Computed values

## ZnGa₂S₄ [No. 164], at p = 8 GPa
SevenNet-0+D3(BJ) (machine-learned potential) results
mean atomic volume: 17.6 Å^3/atom

## Cu₃AsS₂Se₂ [No. 42], +1.6% (100) biaxial strain
DFT-PBEsol results
mean atomic volume: 19.7 Å^3/atom

## NaHf₂Cl₆ [No. 162]
DFT-r2SCAN results
mean atomic volume: 24.2 Å^3/atom

## CaSiF₆ [No. 148], -1% uniaxial deformation along [0001]
DFT-r2SCAN results
remark: doubtful: it relaxed to a cell whose proportions differ from the given one's by over 8%
mean atomic volume: 13.2 Å^3/atom

## ordered Ga₀.₆Al₀.₄P₀.₈Sb₀.₂ [No. 44]
DFT-PBEsol results
mean atomic volume: 21.8 Å^3/atom

## NiNb [No. 221]
HISS results
mean atomic volume: 14.1 Å^3/atom

## IrNi₅Cu₄ [No. 123]
PET-OMat-S (machine-learned potential) results
mean atomic volume: 11.6 Å^3/atom

## Ga₂AlN₂Sb [No. 44]
DFT-PBEsol results
mean atomic volume: 17.0 Å^3/atom